Simulation summary

[r2SCAN+rVV10] V3SiC (Cmcm), (130) surface plane: work function = 4.68 eV
[r2SCAN+rVV10] CdAg2GeTe3Se (P1), (100) surface plane: surface energy = 0.37 J/m2
[r2SCAN+U, scaled to measurement] HfCa2O4 (Pbam): energy of Mn²⁺'s emission from r2SCAN+U = 1.64 eV
[r2SCAN+U] MnNiAg2O4 (P2/m): net moment = 0.00 μB/atom
[r²SCAN] Hf4GaC2 (Cmcm), (130) surface (remark: on (130), with the saddle 0.81 eV below the gas): barrier to splitting gaseous H2O in r2SCAN = 0.00 eV
[HSE] Ga3Sr3SbSi2O14 (P321): calculated least direct gap = 5.62 eV, calculated band gap with spin-orbit coupling = 5.51 eV
[r²SCAN] YMg4Pd (Pmma), interstitial C: binding energy of one added C atom = -0.59 eV, volume that one added C atom takes up = 5.3 Å³, change of the cell's net moment with one C atom added = 0.00 μB
[the study of doping limits (r2SCAN, against HSE06's band edges)] GaInAsP (R3m): p-type doping limit above the valence-band top = -0.57 eV, n-type doping limit below the conduction-band bottom = -0.73 eV, lower doping limit = -0.73 eV
[rev-vdW-DF2] Hf3NaTe6 (P-3m1): density = 7.59 g/cm³, energy above competing phases = 0 meV/atom, states at Fermi level = 0.34 per eV per atom
[r²SCAN] Sr3Mg8V(PO4)8 (P-3), (02-21) surface: surface energy = 0.61 J/m2
[r2SCAN+rVV10] BaSb2O7B2 (P63/m): net moment = 0.00 μB/atom
[r²SCAN] ellisite (Tl3AsS3) (R3m), neutral S vacancy, S-rich: defect formation energy = 1.68 eV
[HSEsol] Al16CdPb7Te32 (I422): volume = 30.8 Å³/atom
[r²SCAN] AuNa2 (I4/mcm), (100) surface plane: work function = 2.45 eV
[r²SCAN] Ta16C8SbAs7 (P-6m2): density = 13.11 g/cm³, energy above competing phases = 42 meV/atom, cohesive energy = 7.20 eV/atom, states at Fermi level = 0.30 per eV per atom
[r2SCAN+rVV10] TcP3 (Pnma): energy of formation = -0.53 eV/atom
[r2SCAN+rVV10] RaSc2O2 (I4/mmm), (001) surface: surface energy = 0.61 J/m2
[r2SCAN+U] UFeBa2O6 (Fm-3m), Cu_i center: binding energy of one added Cu atom = -3.31 eV, volume that one added Cu atom takes up = 18.7 Å³, change of the cell's net moment with one Cu atom added = -1 μB
[r²SCAN] V2Ni2O7 (P21/c): density = 4.48 g/cm³, energy above competing phases = -6 meV/atom, cohesive energy = 5.59 eV/atom
[r2SCAN+rVV10] Au8Rh (I4/mmm), (110) surface plane: work function = 5.22 eV
[r²SCAN] ErBa2O3Br (P4/nmm), spin polarization neglected: volume = 21.0 Å³/atom
[r²SCAN] V64BC15 (I-4m2), spin polarization neglected: calculated band gap = 0.00 eV
[r²SCAN] Rh7Lu (Fm-3m): spin polarisation of the current, negative for the minority spin = 0.00 %, lowest plasma frequency of any direction = 6.74 eV, highest plasma frequency of any direction = 6.74 eV, resistivity times mean free path = 6.2 10⁻¹⁶ Ω m², resistivity times mean free path, along the best axis = 6.2 10⁻¹⁶ Ω m², resistivity times mean free path, along the worst axis = 6.2 10⁻¹⁶ Ω m²
[r²SCAN] Ta2Zr2C3 (C2/m): net moment = 0.00 μB/atom